DFT results

crystal, space group, system, functional, remark, result
an isolated pair of neutral Re and Hg atoms, -, "lowest electronic state found, head-on collision, by centre-of-mass energy", scalar-relativistic Hartree-Fock, "not checked against measurements; lacks spin-orbit coupling, which matters here", closest-approach distance at 1 eV 2.656 Å; closest-approach distance at 3 eV 2.279 Å; closest-approach distance at 10 eV 1.916 Å; closest-approach distance at 30 eV 1.613 Å; closest-approach distance at 100 eV 1.282 Å
amorphous InGaZnO4 (a-InGaZnO4), -, "In atom (neighbours O at 2.02, 2.02, 2.10 and 2.21 Å; H at 2.12 Å; nearest metal Zn at 2.93 Å; 2.12 Å from the defect) at an O vacancy holding two H (charge +1; as two H on metals; the missing O was bonded to 2 In, 1 Ga and 1 Zn; nearest metals In at 2.1 Å, Zn at 2.2 Å, Ga at 2.3 Å, In at 2.7 Å and Zn at 3.1 Å)", r²SCAN, a learned potential made the glass; the structure isn't a minimum in HSE06; this method's Ga and In couplings were 30 to 70% too small in two measured radicals; the isotropic part lacks core polarization; this form is never the stable one in HSE06, isotropic hyperfine parameter a for In-115 -139 MHz; smallest-magnitude eigenvalue of the In-115 hyperfine matrix -124 MHz; intermediate-magnitude principal value of the ¹¹⁵In hyperfine tensor -145 MHz; strongest principal hyperfine coupling to the indium-115 nucleus -147 MHz
M-phase (P21/c) Hf0.5Zr0.5O2 (110) film with 8 layers of metal ions and vacuum on both sides, -, "alternating Hf and Zr planes, 4 H2O adsorbed per 38 Å² cell on each surface", r²SCAN+rVV10, not checked against measurements; some molecules are loosely bound and turn easily; sensitive to the arrangement of H, "average bond length of 3-fold cation-coordinated OH at the termination with the higher vacuum level 2.26 Å; average Bader charge q(OH) at sites with 3 nearest-neighbour cations on the face of higher vacuum level -0.70 e; mean Bader charge of H2O bound to no cations (at the face with the higher vacuum level) 0.00 e; mean bond length of H2O with 1 nearest-neighbour cation at the face of higher vacuum energy 2.23 Å; mean net charge per H2O from Bader analysis (bound to 1 cation, higher-vacuum-level face) -0.01 e"
amorphous Al2O3 with 7.2 OH per 100 Å² of surface, -, "reaction [CH3S]* + MoO2Cl2 → Cl* + [CH3S]MoO2Cl at a full inhibitor layer of methanethiol (bound by MeSH + OH* → CH3S* + H2O; 4.5 per nm²), lateral cell area 1.11 nm², under 10 Pa of gas", transition-state theory on rev-vdW-DF2//r²SCAN+rVV10, not checked against measurements; an unconfirmed saddle; one patch of a glass that a learned potential made; the slab has a lower form; with estimated vibrations, "activation energy for reaction out of the adsorbed state from the Arrhenius equation at 400 °C 0.78 eV; log k (base 10, k in s⁻¹) for the surface reaction from the adsorbed state at 400 °C 7.4; log10 of the rate constant of the reverse reaction in s⁻¹ at 400 °C 7.8; log10 of the reaction probability at 400 °C -3.6"
Ru-on-Ru(0001) thermal ALD (Ru(η4-C4H6)(PhEt) → NH3 → H2), -, "doses: 10 Pa for 2 s then 100 Pa for 10 s then 100 Pa for 10 s, with 5 s purges, PhEt: ethylbenzene", a mean-field microkinetic model on rev-vdW-DF2 (worse than guessing on published processes), "this model missed its lab check; the precursor already loosens a ligand as it lands; the model has no sink for the precursor's carbon, so any that stays limits growth; no growth of Ru, with solid C favoured; that may be false, as this functional puts deposition too far uphill; not yet steady", net Ru GPC at 100 °C 0.0084 atoms/nm²
O interstitial in 1:3:2 (In:Ga:Zn) amorphous In-Ga-Zn oxide, -, "site that forms a peroxide in charge state 0, with one O bonded to Ga at 1.96 Å and Zn at 2.13 Å and the other to Ga at 1.94 and 2.19 Å", r²SCAN, "a learned potential made the glass; not checked against measurements, and a related check on crystals missed; a single hole may be bound too weakly; one site in one model", effective correlation energy U -0.21 eV
otherwise H-passivated Si(001)-2×1 surface with non-rebonded SB steps, -, "reaction Si3H8(g) → Si2H5* + SiH3* (dissociative adsorption) at two neighbouring atoms of a step's edge (bare Si and bare Si), 4.73 nm² supercell", rev-vdW-DF2//r²SCAN+rVV10, not checked against measurements, adsorption energy before reaction (negative if bound) -0.49 eV; energy change on going from the separated reactants to the product -2.50 eV
monoclinic hafnium oxide, P21/c, "H–N defect pair (H_i–N_i), total magnetic moment 0 μB for q = +2 and 1 μB for q = +1, metastable configuration at q = +1", HISS, one charge is never the lowest (negative U); the host also self-traps holes; such values missed their lab check, "Eem for hole capture at q = +1 (vertical, if radiative) 4.52 eV"
gaseous As(SiH3)2⁺, -, "rearranged, cation of: bis(silyl)arsenic", ωB97M-V//ωB97X-D3(BJ), -, GS spin multiplicity 1
low-density amorphous SiO2 network, -, "reaction Si-O + H2O → Si-OH + H-O of one molecule with one Si-O bond, reaction product at one 1.63 Å bond chosen for a low-energy saddle point, where the attacked Si had 4 O neighbours and the leaving O had 2 Si, its other bond lying at 125° to this one", r²SCAN+rVV10, the glass is a bond-switching model, Bader charge on Si at the site of attack 3.26 e; Bader charge on the leaving O atom -1.45 e; QTAIM charge of the molecule's O atom -1.45 e; Bader charge on the transferred H atom 0.64 e
amorphous In-Ga-Zn-O (In:Ga:Zn = 2:1:2), -, "O atom (bonded to 2 In, 1 Ga and 1 Zn; 3.68 Å from the defect) at interstitial H (charge +1; as a hydroxyl; nearest metals Ga at 2.3 Å, Ga at 2.5 Å, Zn at 2.7 Å, Ga at 3.3 Å and In at 3.3 Å)", LAK on r²SCAN geometries, such values missed their lab check; a learned potential made the glass; includes a lasting rearrangement of the glass, ¹⁷O quadrupole coupling C_Q (eQV_zz/h) 2.14 MHz
"hydroxylated monoclinic ZrO2(-111), with 4.5 bridging OH per nm²", -, "reaction C4H12NOSi* + H2O → C4H13NOSi + OH* at a full inhibitor layer of bis(dimethylamino)dimethylsilane (bound by SiMe2(NMe2)2 + H* → SiC4H12N* + C2H7N; 2.3 per nm²), 1.33 nm² cell", r²SCAN+rVV10, this method missed its lab check on layers' densities and losses; a higher saddle may lie on the way, reaction barrier from the adsorbed state 1.52 eV; ETS relative to the separated reactants 0.47 eV
O2CH⁺ (isomerized) + Mo + 2e⁻ channel in electron-impact ionization of gas-phase Mo(O2CH), -, -, r²SCAN-D4//ωB97X-D3(BJ), not checked against measurements, thermodynamic threshold energy at 0 K 11.20 eV
a regular O atom near the interface of amorphous HfO2 on amorphous InGaZnO4, -, "2.0 Å into the amorphous InGaZnO4 from interface 2, total charge +1, reaction: O-H → H on another O, sought towards the channel's middle", HISS, one path at one site in one model; may include a change elsewhere in the stack; not checked against measurements, EFS − EIS -0.60 eV
the gas-phase dissociation BH2(SMe) → BH(SMe) + H, -, -, B2GP-PLYP-D3(BJ)//ωB97X-D3(BJ), not checked against measurements, 0 K bond dissociation energy 4.33 eV
bare Co(0001), -, "ordered monolayer of the thiol C11H24S (R-SH → RS* + ½ H2, R = undecyl), 5.44 molecules per nm², 2 per cell", optB88-vdW on rev-vdW-DF2 geometries, not checked against measurements, SAM formation energy per molecule vs the unfunctionalized surface and gas-phase precursor (negative if exothermic) -2.91 eV